DFT results

1. tetragonal MgZnSe2 (P-4m2, tetragonal), silver replacing magnesium (AgMg), chemically ordered alloy: r2SCAN+rVV10 Bader charge of the Ag atom (defect charge -1) 0.28 e
2. tetragonal Al2SbAs (P-4m2, tetragonal), silver replacing aluminum (AgAl), chemically ordered alloy: r2SCAN+rVV10 (remark: this charge state isn't settled) Bader charge of the Ag atom (defect charge 0) -0.01 e